Simulation summary

The band of the S-H stretch of weakly hydrogen-bonded SH2 bonded to Zn (one mode per cell) at the reacting site after the step S-H* + HfCl4 → S-HfCl3* + HCl on cubic (zinc-blende) ZnS(110) with H2S adsorbed two-thirds molecularly and one-third dissociatively as SH and H, at one molecule per surface Zn site (1.2 nm² per periodic cell) was studied in r2SCAN+rVV10 (remark: the product may have lower forms), where its mean length of the stretching bonds equals 1.361 Å, its Cartesian force constant between the bond's two atoms (along the bond) equals 21.5 eV/Å² and its hydrogen-bond length from H to S equals 2.45 Å.
The band of the antisymmetric C-H stretch of CH3 bonded to N (the higher in wavenumber of 2 such; 6 modes per cell) at the reacting site after the step Zr-O-H* + Hf(NMe2)4 → Zr-O-Hf(NMe2)3* + HNMe2 (earlier: ZrCl4 binds at O-H and loses Cl as HCl, then H2O replaces the grafted group's Cl with OH, releasing HCl (three times)) on (101) surface of α-cristobalite SiO2 with 4.9 Q³ silanols/nm² (1.6 nm² per periodic cell) was studied in r2SCAN+rVV10 (remark: the product may have lower forms), where its mean length of the stretching bonds equals 1.095 Å and its Cartesian force constant between the bond's two atoms (along the bond) equals 29.2 eV/Å².
Within DFT-PBEsol, the band of the Si-N stretch of NH bonded to Hf and Si (one mode per cell) at the reacting site before the step N-Hf(NH2)(NEtMe)2* + NH3 → N-Hf(NH2)2(NEtMe)* + HNEtMe (earlier: Hf(NEtMe)4 binds at N-H and loses NEtMe as HNEtMe, then NH3 replaces the grafted group's NEtMe with NH2, releasing HNEtMe) on β-Si3N4(0001) surface terminated with 6.0 NH2 and 6.0 NH per nm² (1.5 nm² per periodic cell) is found to have a mean length of the stretching bonds of 1.713 Å.
Within r2SCAN+rVV10, the band of the antisymmetric N-H stretch of NH2 bonded to two Hf (one mode per cell) at the reacting site before the step N-H* + SiMe3(NMe2) → N-SiMe3* + HNMe2 on aminated monoclinic-phase HfO2(001) surface with 3.8 nm⁻² bridging NH2 plus 3.8 nm⁻² bridging OH (1.1 nm² per periodic cell) is found to have a mean length of the stretching bonds of 1.014 Å and a Cartesian force constant between the bond's two atoms (along the bond) of 40.9 eV/Å².
The band of the Ge-H stretch of GeH bonded to three Si (one mode per cell) at the reacting site before the step Cl* + H* → HCl(g) (at two top atoms that face each other across a trough (Ge-Cl and Ge-H)) on (110)-oriented silicon with hydrogen surface termination outside the reaction site (1.3 nm² per periodic cell) was studied in DFT-PBEsol, where its mean length of the stretching bonds equals 1.543 Å.
Within rev-vdW-DF2, the band of the antisymmetric N-C stretch of CH3 bonded to N (mixed with the rock of CH3 bonded to N; the lower in wavenumber of 2 such; one mode per cell) at the reacting site before the step NMe2* + H* → HNMe2 (earlier: HNMe2 dissociates at a bond to H) on Ir(111) with no preadsorbed species (1.0 nm² per periodic cell) is found to have a mean length of the stretching bonds of 1.475 Å.
Within rev-vdW-DF2, the band of the O-H stretch of hydrogen-bonded OH bonded to two Zr (one mode per cell) at the reacting site before the step O-HfCl3* + H2O → O-HfCl2(OH)* + HCl (earlier: HfCl4 binds at O-H and loses Cl as HCl) on hydroxylated m-ZrO2(-111) with 4.5 bridging OH/nm² (1.3 nm² per periodic cell) is found to have a mean length of the stretching bonds of 0.981 Å.
Within r2SCAN+rVV10, the band of the antisymmetric Si-C stretch of CH3 bonded to Si (mixed with the Al-O stretch of OH bonded to two Al; rock of CH3 bonded to Si; 2 modes per cell) at the reacting site before the step O-SiMe3* + AlMe3 → O-AlMe2* + SiMe4 (earlier: SiMe3(NMe2) binds at O-H and loses NMe2 as HNMe2) on hydroxylated α-Al2O3(0001), with 15.3 bridging OH per nm² (1.4 nm² cell) is found to have a mean length of the stretching bonds of 1.881 Å, a Cartesian force constant between the bond's two atoms (along the bond) of 13.8 eV/Å² and a share of the named motion in the band of 45 %.
The band of the C-H stretch of CH3 bonded to N (the lower in wavenumber of 2 such; one mode per cell) at the reacting site after the step SiMe3(NMe2) → SiMe3* + NMe2* on InP(110), clean surface (1.5 nm² per periodic cell) was studied in rev-vdW-DF2 (remark: the product may have lower forms), where its mean length of the stretching bonds equals 1.114 Å.
Within rev-vdW-DF2, the band of the C-H stretch of CH3 bonded to N (the 4th highest in wavenumber of 4 such; one mode per cell) at the reacting site after the step Ti(NMe2)4 → Ti(NMe2)3* + NMe2* on Ru(0001) with no preadsorbed species (1.0 nm² per periodic cell) (remark: the product may have lower forms) is found to have a mean length of the stretching bonds of 1.121 Å.
The band of the Si-H stretch of SiH bonded to two Ge and Si (one mode per cell) at the reacting site after the step BH3(g) → BH2* + H* (at the two atoms of one dimer (bare Si and bare Si)) on clean Si0.25Ge0.75(001) (2 × 1) (2.5 nm² per periodic cell) was studied in r2SCAN+rVV10 (remark: the product may have lower forms), where its mean length of the stretching bonds equals 1.499 Å and its Cartesian force constant between the bond's two atoms (along the bond) equals 15.4 eV/Å².
The band of the O-H stretch of OH bonded to three Y (one mode per cell) at the reacting site before the step O-H* + SiMe3(NMe2) → O-SiMe3* + HNMe2 on hydroxylated bixbyite Y2O3(111), with 3.1 bridging OH per nm² (1.9 nm² cell) was studied in r2SCAN+rVV10, where its mean length of the stretching bonds equals 0.961 Å and its Cartesian force constant between the bond's two atoms (along the bond) equals 50.1 eV/Å².
The band of the antisymmetric Cu-O stretch of O bonded to three Cu and Hf (one mode per cell) at the reacting site after the step HfCl4 → HfCl3* + Cl* on Cu2O(111), clean surface (1.2 nm² per periodic cell) was studied in r2SCAN+rVV10 (remark: another termination may be more stable; the product may have lower forms), where its mean length of the stretching bonds equals 1.858 Å and its Cartesian force constant between the bond's two atoms (along the bond) equals 10.2 eV/Å².
The band of the C-C stretch of CH3 bonded to C (mixed with the N-C stretch of CH2 bonded to C and N; the lower in wavenumber of 2 such; 2 modes per cell) at the reacting site after the step Si-H* + Hf(NEtMe)4 → Si-Hf(NEtMe)3* + HNEtMe on Si0.5Ge0.5(100)-(2×1), with one H on each dimer atom (1.2 nm² cell) was studied in DFT-PBEsol (remark: one random arrangement of the alloy; the product may have lower forms), where its mean length of the stretching bonds equals 1.524 Å.
The band of the Ga-O stretch of O bonded to Ga and Hf (mixed with the Hf-O stretch of O bonded to Ga and Hf; one mode per cell) at the reacting site after the step O-H* + HfCl4 → O-HfCl3* + HCl on amorphous InGaZnO4 slab bearing 6.9 OH per square nanometer of surface (1.2 nm² per periodic cell) was studied in rev-vdW-DF2 (remark: one small patch, and a learned potential made the glass; the product may have lower forms), where its mean length of the stretching bonds equals 1.852 Å.
The band of the symmetric Mo-C stretch of CH2 bonded to two Mo and O (mixed with the skeletal bend at O bonded to C and two Mo; skeletal bend at Mo bonded to C and 10 Mo; one mode per cell) at the reacting site after the step OMe* → H2C=O* + H* (earlier: OMe is adsorbed alone) on bare Mo(110) (1.1 nm² cell) was studied in rev-vdW-DF2 (remark: the product may have lower forms), where its mean length of the stretching bonds equals 2.295 Å.
Within rev-vdW-DF2, the band of the Ge-H stretch of GeH bonded to three Ge (one mode per cell) beside the reacting site before the step PH3(g) → PH2* + H* (at two bonded surface atoms (bare Ge and bare Ge)) on (110)-oriented germanium with hydrogen surface termination outside the reaction site (1.4 nm² per periodic cell) is found to have a mean length of the stretching bonds of 1.566 Å.
The band of the Hf-Cl stretch of Cl bonded to Hf (one mode per cell) at the reacting site after the step HfCl4 → HfCl3* + Cl* on clean β-Ga2O3(010) surface (1.4 nm² per periodic cell) was studied in r2SCAN+rVV10 (remark: other bonds also changed, which the equation doesn't show; the product may have lower forms), where its mean length of the stretching bonds equals 2.310 Å and its Cartesian force constant between the bond's two atoms (along the bond) equals 16.1 eV/Å².